solid B3S3Br3 (SMILES BrB1SB(Br)SB(Br)S1), molecular solid crystallizing in P21/c, primitive cell containing 4 formula units; PBE0-D4//rev-vdW-DF2 (remark: the same calculation in rev-vdW-DF2 missed its lab check on differences between like compounds); static sublimation energy (no vibrations): 102.4 kJ/mol; sublimation enthalpy at 298 K: 97.8 kJ/mol; D4 dispersion part of the static sublimation energy: 117.5 kJ/mol
solid Cr(C8H10O2)(CO)3 (C8H10O2 has SMILES COc1cccc(OC)c1), crystal of discrete molecules packed in Pnma, primitive cell of 8 f.u.; PBE0-D4//rev-vdW-DF2 (remark: the same calculation in rev-vdW-DF2 missed its lab check on differences between like compounds; the volume may be wrong, to judge by measurements); static sublimation energy (no vibrations): 113.4 kJ/mol; sublimation enthalpy at 298 K: 107.6 kJ/mol; D4 dispersion part of the static sublimation energy: 101.0 kJ/mol
solid Y(C11H24N3)(C5H5)2 (C11H24N3 has SMILES CC(C)[N-]C(=NC(C)(C)C)NC(C)C), molecular crystal, space group Pbca, 8 formula units per primitive cell, hypothetical packing copied from the Er analogue; r2SCAN+rVV10//rev-vdW-DF2 (remark: the same calculation in rev-vdW-DF2 missed its lab check on differences between like compounds); static sublimation energy (no vibrations): 141.8 kJ/mol; sublimation enthalpy at 298 K (estimated as the static energy minus 2RT): 136.8 kJ/mol
solid Pd(C11H11N2)(hfac) (C11H11N2 has SMILES Cc1cc(C)c(-c2ccccn2)[n-]1), disordered molecular crystal modeled as ordered, space group P21/c, 4 formula units in the primitive cell; PBE0-D4//rev-vdW-DF2 (remark: the same calculation in rev-vdW-DF2 missed its lab check on differences between like compounds); static sublimation energy (no vibrations): 136.4 kJ/mol; sublimation enthalpy at 298 K (estimated as the static energy minus 2RT): 131.5 kJ/mol; D4 dispersion part of the static sublimation energy: 156.0 kJ/mol
sublimation 1/2 Fe2(iPr-amd)4(s) → FeC16H34N4(g), molecular solid crystallizing in C2/c, primitive cell containing 2 formula units; r2SCAN-D4//rev-vdW-DF2 (remark: the same calculation in rev-vdW-DF2 missed its lab check on differences between like compounds); static sublimation energy (no vibrations): 138.3 kJ/mol; sublimation enthalpy at 298 K (estimated as the static energy minus 2RT): 133.3 kJ/mol
solid Y(hmds)(C5Me5)2, molecular solid, P-3, 6 f.u. per primitive cell, assumed isostructural with the lanthanum analogue; PBE0-D4//rev-vdW-DF2 (remark: the same calculation in rev-vdW-DF2 missed its lab check on differences between like compounds); static sublimation energy (no vibrations): 119.5 kJ/mol; sublimation enthalpy at 298 K (estimated as the static energy minus 2RT): 114.5 kJ/mol; D4 dispersion part of the static sublimation energy: 147.2 kJ/mol
solid Sc(C13H28N3)(C5H5)2 (C13H28N3 has SMILES CC(C)N=C([N-]C(C)C)N(C(C)C)C(C)C), molecular crystal, space group P21/c, 4 formula units per primitive cell, hypothetical packing copied from the Y analogue; PBE0-D4//rev-vdW-DF2 (remark: the same calculation in rev-vdW-DF2 missed its lab check on differences between like compounds); static sublimation energy (no vibrations): 117.4 kJ/mol; sublimation enthalpy at 298 K (estimated as the static energy minus 2RT): 112.4 kJ/mol; D4 dispersion part of the static sublimation energy: 134.5 kJ/mol
sublimation 1/2 Fe2(hmds)2(NHtBu)2(s) → FeC10H28N2Si2(g), disordered molecular crystal modeled as ordered, space group P21/c, 2 formula units in the primitive cell; PBE0-D4//rev-vdW-DF2 (remark: the same calculation in rev-vdW-DF2 missed its lab check on differences between like compounds; the crystal's bond lengths may be wrong, to judge by measurements); static sublimation energy (no vibrations): 177.9 kJ/mol; sublimation enthalpy at 298 K (estimated as the static energy minus 2RT): 173.0 kJ/mol
solid Fe2(C4H8S2)(CO)6 (C4H8S2 has SMILES CCC([S-])C[S-]), molecular crystal, space group P-1, 4 formula units per primitive cell, an ordered model of a disordered crystal; r2SCAN+rVV10//rev-vdW-DF2 (remark: the same calculation in rev-vdW-DF2 missed its lab check on differences between like compounds); static sublimation energy (no vibrations): 110.6 kJ/mol; sublimation enthalpy at 298 K (estimated as the static energy minus 2RT): 105.6 kJ/mol
sublimation 1/2 Ga2(CH2SiMe3)4(dmae)2(s) → GaC12H32NOSi2(g) (CH2SiMe3 has SMILES C[Si](C)(C)[CH2-]), molecular solid, C2/c, 2 f.u. per primitive cell, assumed isostructural with the indium analogue; PBE0-D4//rev-vdW-DF2 (remark: the same calculation in rev-vdW-DF2 missed its lab check on differences between like compounds); static sublimation energy (no vibrations): 117.4 kJ/mol; sublimation enthalpy at 298 K (estimated as the static energy minus 2RT): 112.4 kJ/mol
solid B3N3Cl6 (SMILES ClB1N(Cl)B(Cl)N(Cl)B(Cl)N1Cl), molecular crystal, space group R3, 1 formula unit per primitive cell; rev-vdW-DF2 (remark: this method missed its lab check on differences between like compounds; this functional's sublimation energies depend on the pseudopotentials); static sublimation energy (no vibrations): 107.7 kJ/mol; sublimation enthalpy at 298 K: 103.0 kJ/mol; energy to separate the crystal into unrelaxed molecules: 108.1 kJ/mol; energy change of a free molecule on relaxing from its shape in the crystal: -0.4 kJ/mol